Compound	Case	Functional	Remark	Result
Ga0.75Sc0.25N:Lu (8.33 cat%), layered hexagonal structure with the layers fixed flat	stress-free, one quasi-random Ga32Sc12Lu4N48 cell	PBEsol	not checked against measurements	unit-cell dimension a 3.467 Å; unit-cell parameter c 4.577 Å
polar orthorhombic (Pca21) HfO2 with Cd on 9.38% of the cation sites and compensating vacancies on 4.69% of the O sites	stress-free, one quasi-random Hf29Cd3O61 cell	r²SCAN	not checked against measurements	unit-cell dimension a 5.231 Å; unit-cell dimension along the b axis 5.053 Å; unit-cell parameter c 5.094 Å
polar Pca2₁ phase of Hf0.5Zr0.5O2 with 12.5 cat.% La and compensating vacancies on 3.12% of O sites	stress-free, one quasi-random Hf14Zr14La4O62 cell	LDA	not checked against measurements	unit-cell dimension a 5.228 Å; unit-cell dimension along the b axis 5.067 Å; unit-cell parameter c 5.110 Å
(Ca, Zr)-codoped w-AlN with Ca on 4.17% and Zr on 4.17% of cation sites	stress-free, one quasi-random Al44Ca2Zr2N48 cell	r2SCAN+rVV10	not checked against measurements	unit-cell dimension a 3.156 Å; unit-cell parameter c 5.007 Å
wurtzite GaN with Sc on 25% of the cation sites	(0001) film at +3% biaxial strain, one quasi-random Ga36Sc12N48 cell	r2SCAN+rVV10	not checked against measurements	unit-cell dimension a 3.365 Å; unit-cell parameter c 5.047 Å
Al0.75Sc0.25N:Ga (8.33 cat%), layered hexagonal structure with the layers fixed flat	clamped to the wurtzite phase's (0001) plane at +3% biaxial strain, one quasi-random Al32Sc12Ga4N48 cell	r2SCAN+rVV10	not checked against measurements	unit-cell dimension a 3.320 Å; unit-cell parameter c 4.373 Å
layered hexagonal (held flat) GaN with In on 50% of the cation sites	stress-free, one quasi-random Ga24In24N48 cell	r²SCAN	not checked against measurements	unit-cell dimension a 3.515 Å; unit-cell parameter c 4.883 Å
(Zn, Si)-codoped w-AlN with Zn on 4.17% and Si on 4.17% of cation sites	stress-free, one quasi-random Al44Zn2Si2N48 cell	r2SCAN+rVV10	not checked against measurements	unit-cell dimension a 3.101 Å; unit-cell parameter c 4.980 Å
wurtzite GaN with Be on 12.5% of the cation sites and compensating vacancies on 4.17% of the N sites	stress-free, one quasi-random Ga42Be6N46 cell	r2SCAN+rVV10	not checked against measurements	unit-cell dimension a 3.151 Å; unit-cell parameter c 5.129 Å
SrTiO3 perovskite with 2 In on Ti sites and 1 oxygen vacancy per 8 f.u.	lowest arrangement found, stress-free, space group P1, pseudocubic axes a ≤ b ≤ c	r2SCAN+rVV10	not checked against measurements	length of lattice vector a 3.916 Å; length of lattice vector b 3.942 Å; c-axis length 4.003 Å; cell volume per formula unit 61.78 Å^3; average cation–anion–cation bond angle between linked octahedra 167.1 °; largest absolute difference between a cell angle and 90° 0.2 °
Ti-doped polar orthorhombic Hf0.5Zr0.5O2 (Pca2₁) with Ti on 9.38% of cation sites	stress-free, one quasi-random Zr15Hf14Ti3O64 cell	LDA	not checked against measurements	unit-cell dimension a 5.184 Å; unit-cell dimension along the b axis 4.965 Å; unit-cell parameter c 4.993 Å
wurtzite-structure GaN with 33.3% of its cation sites occupied by Y	(0001) film at +1% biaxial strain, one quasi-random Ga32Y16N48 cell	LDA	not checked against measurements	unit-cell dimension a 3.401 Å; unit-cell parameter c 5.185 Å
rutile TiO2 with 1 Ti replaced by Hf in a supercell of 8 formula units	(110) film at +2% biaxial strain, space group Cm, the ideal rutile cell's axes a ≤ b	PBEsol	not checked against measurements; for one orientation of the dopants	length of lattice vector a 4.654 Å; length of lattice vector b 4.654 Å; c-axis length 3.036 Å; cell volume per formula unit 32.85 Å^3; largest absolute difference between a cell angle and 90° 2.4 °
perovskite-phase CaTiO3	(110) film at 0% biaxial strain, space group P-1, pseudocubic axes a ≤ b	r2SCAN+rVV10	not checked against measurements	length of lattice vector a 3.803 Å; length of lattice vector b 3.813 Å; c-axis length 3.809 Å; cell volume per formula unit 55.23 Å^3; average cation–anion–cation bond angle between linked octahedra 154.4 °; largest absolute difference between a cell angle and 90° 0.4 °
polar Pca2₁ phase of Hf0.5Zr0.5O2 with 18.8 cat.% Sb and compensating vacancies on 4.69% of O sites	stress-free, one quasi-random Hf13Zr13Sb6O61 cell	PBEsol	not checked against measurements	unit-cell dimension a 5.316 Å; unit-cell dimension along the b axis 5.080 Å; unit-cell parameter c 5.116 Å
Al,Sc-codoped polar orthorhombic (Pca2_1) Hf0.5Zr0.5O2 with Al on 3.12% and Sc on 3.12% of the cation sites and compensating vacancies on 1.56% of the O sites	stress-free, one quasi-random Hf15Zr15AlScO63 cell	r²SCAN	not checked against measurements	unit-cell dimension a 5.264 Å; unit-cell dimension along the b axis 5.048 Å; unit-cell parameter c 5.085 Å